According to VASP (PBE) and PyCCE, NV⁻ in diamond with cap Ge at (+1, +1, 0)% strain, 0.57% ¹³C has a contact coupling a of ¹³C at C1 of 96.6 MHz, a nuclear memories per centre of 0.167, a Ramsey time T2* of 4.08 µs and a Hahn-echo time T2 of 1.73 ms.
At the DFT code (PBE, 216 sites) and PyCCE level, the NV⁻ center in 3C-SiC with 3.55% ¹³C and 1.2% ²⁹Si under (+1, +1, +1)% strain shows a contact coupling a of ¹³C at C1 of 47.9 MHz, a nuclear memories per centre of 0.593 and a Ramsey time T2* of 0.944 µs.